Calculated properties

HSE06 on r2SCAN+rVV10 geometries run on perovskite SrTiO3/LaScO3 (110) superlattice, alternating 1 and 1 cation planes, zero stress (remark: not checked against measurements) finished: formation energy relative to 0.5 perovskite SrTiO3 + 0.5 perovskite LaScO3 = 33.8 meV per formula unit